First-principles data

Crystal & Symmetry & Case & Theory & Remark & Result \\
\hline
beta-SiC & - & Mg substituting for Si (Mg$_{\mathrm{Si}}$), 3C polytype, charge -1, spin 1/2, about C3v symmetry, nucleus: C with 4 Si at 1.88 to 1.89 Å, 2.89 Å from the atom with the most spin, mean of 3 alike & DD-PBE0 on HSE06 geometries & - & isotropic ¹³C hyperfine coupling a 12.4 MHz; axial ¹³C hyperfine coupling b (A∥ = a + 2b) 5.77 MHz; net spin on the atom (in its Voronoi cell) 0.052 electrons \\
hydroxylated monoclinic HfO2(-111), with 2.3 terminal OH and 2.3 bridging OH per nm² & - & reaction O-H* + O-SiH2(NEt2)* → (O)2SiH2* + HNEt2 (later ligand exchange; following O-H* + SiH2(NEt2)2 → O-SiH2(NEt2)* + HNEt2; the grafted Si is bonded to one O of the surface), 1.31 nm² cell & transition-state theory on RPBE//r2SCAN+rVV10 & r2SCAN+rVV10 missed its lab check on barriers; other bonds change too & log10 of the rate constant of crossing the barrier in s⁻¹ (100 °C) 6.1; log10 of the rate constant of crossing the barrier in s⁻¹ (200 °C) 7.5; log10 of the rate constant of crossing the barrier in s⁻¹ (300 °C) 8.5; log10 of the rate constant of crossing the barrier in s⁻¹ (400 °C) 9.1 \\
isolated Co adatom on a pseudomorphic Ru monolayer on Pt(111) & - & - & RPBE & not checked against measurements; the added element's arrangement is assumed & hopping diffusion barrier in the easiest direction 0.320 eV \\
TiN & Fm$\bar{3}$m & cleavage along a (100) plane doped with P at N sites, P coverage 2.79 nm⁻², i.e. 1 per 4 surface primitive cells, neutral supercell, 2.12 Å interplanar spacing at the cut, both fracture faces terminated by Ti and N & DFT (r2SCAN) & not checked against measurements & change in the rigid work of separation per P atom (from the pure crystal's) -1.27 eV; peak traction (in rigid separation) 27.2 GPa; relative change in the peak traction (from the pure crystal's) -15.1 % \\
B4 ZnO & - & C substituting for O (C$_{\mathrm{O}}$), net magnetization 0 μB (q = +6), 1 μB (q = +5), metastable geometry for q = +6 & HISS & one charge is never the lowest (negative U); an unsure charge correction; one vibration describes it poorly; from an extrapolated curve; such values missed their lab check & Huang Rhys factor (charge +5, from the geometry of charge +6) 70 \\
Ge(100)-p(2×2) (clean, buckled dimers) & - & surface Ge atom (bonded to 3 Ge, and to Cl of the adsorbate; 0.6 Å below the adsorbate-free surface's top heavy atom) beside intact adsorbed AlMe2Cl, coverage = 0.78/nm2 & r2SCAN ΔSCF on r2SCAN+rVV10 geometries & its lab check passed, but had no case like this; a 3p hole stands in for the 3d one; at best metastable, as a reacted form is lower & core-level Ge 3d5/2 binding energy (from the vacuum level of the adsorbate-free surface, calibrated to one measured line) 34.16 eV; core-level Ge 3d5/2 binding-energy shift (relative to the substrate's own line) 0.36 eV; initial-state part of the Ge 3d5/2 shift (relative to the substrate's own line) 0.26 eV; final-state (screening) part of the Ge 3d5/2 shift (relative to the substrate's own line) 0.10 eV \\
extra hydrogen atom in an interstitial position near the boundary between Al$_2$O$_3$ (amorphous) and WSe$_2$ (monolayer) & - & 4.8 Å inside a-Al$_2$O$_3$ from interface 1, coordinated by 1 O (q = +1) or 2 Al (q = -1) & HISS & one site in one model; shallow levels aren't counted; includes a wider rearrangement of the stack; its depth differs with its charge & stable charge with the Fermi level at the VBM of monolayer WSe2 1 e; stable charge with the Fermi level at the CBM of monolayer WSe2 -1 e \\
wurtzite GaN & - & Sr substituting for Ga (Sr$_{\mathrm{Ga}}$), charge +1, spin 1, about Cs symmetry, nucleus: Ga with 4 N at 1.93 to 1.95 Å, 3.33 Å from the atom with the most spin, mean of 2 alike & hybrid DFT (HSE06) & the isotropic part lacks core polarization & isotropic ⁶⁹Ga hyperfine coupling a -4.64 MHz; axial ⁶⁹Ga hyperfine coupling b (A∥ = a + 2b) 0.28 MHz \\
wurtzite BeO & P6$_3$mc & O vacancy (V$_{\mathrm{O}}$), overall spin moment 0 μB when the defect charge is +2, 1 μB when it is +1 & DD-r2SCAN & - & transition level above valence band (+2/+1) 5.21 eV; transition level below conduction band (+2/+1) 6.51 eV \\
PdSi & Pnma & unsupported Ø 0.86 nm nanowire with [001] axial orientation, made, 24-atom Pd$_{12}$Si$_{12}$ repeat unit & PBEsol + non-self-consistent spin-orbit coupling on rescaled r2SCAN geometries & partly reconstructed from the ideal cut & density of states at the Fermi level 0.325 states/(eV atom) \\
hexagonal La$_2$O$_3$ & - & Zr-N pair (Zr$_{\mathrm{La}}$–N$_{\mathrm{O}}$), charge +3, spin 1/2, on the O site with 4 La at a mean 2.39 Å, about C1 symmetry, nucleus: Zr with 5 O at 2.08 to 2.17 Å and 1 N at 2.25 Å, part of the defect, 2.25 Å from the atom with the most spin & DD-PBE0 on HSE06 geometries & - & quadrupole coupling eQVzz/h of ⁹¹Zr -35.4 MHz; net spin on the atom (in its Voronoi cell) -0.002 electrons \\
an O vacancy with 2 N in place of 2 O beside it near the interface of monoclinic HfO2(001) on amorphous SiO2 & - & 0.7 Å into the monoclinic HfO2 from interface 1 & hybrid DFT (HSE06) & one site in one model; this method missed its lab check & transition level above valence band of monoclinic HfO2 (0/-1) 4.74 eV \\